Simulation summary

* SiB2O5 in R32: r²SCAN+rVV10 calculated density 1.87 g/cm^3, E_compound − E_competing phases 56 meV per atom, atomization energy per atom 6.66 eV per atom
* YIr2Be2 in I4/mmm: r2SCAN calculated density 10.93 g/cm^3, atomization energy per atom 5.81 eV per atom, total density of states (TDOS) at EF 0.325 per eV per atom
* PtCu7 in Fm-3m: r²SCAN+rVV10 calculated density 11.18 g/cm^3, E_compound − E_competing phases -6 meV per atom, atomization energy per atom 4.46 eV per atom, total density of states (TDOS) at EF 0.24 per eV per atom
* BiBrF2 in P21/m: r²SCAN+rVV10 calculated density 7.47 g/cm^3, atomization energy per atom 3.47 eV per atom
* aluminium phosphide (AlP) in P42/mnm: r2SCAN calculated density 2.24 g/cm^3, E_compound − E_competing phases 72 meV per atom, atomization energy per atom 4.16 eV per atom; vs expt.: AlP (F-43m): cohesive energy 198 kcal/mol; AlP (zincblende, F-43m): density 2.424 g/cm³ (calculated from unit cell)
* Li3Zn2SbO6 in C2/m: r2SCAN calculated density 5.31 g/cm^3, E_compound − E_competing phases 12 meV per atom, atomization energy per atom 4.13 eV per atom
* Ba2ZnAs2 in Ibam: r²SCAN+rVV10 calculated density 5.39 g/cm^3, E_compound − E_competing phases -57 meV per atom, atomization energy per atom 3.62 eV per atom
* BaLa2ON2 in Cm: r2SCAN calculated density 6.34 g/cm^3, E_compound − E_competing phases 49 meV per atom, atomization energy per atom 5.60 eV per atom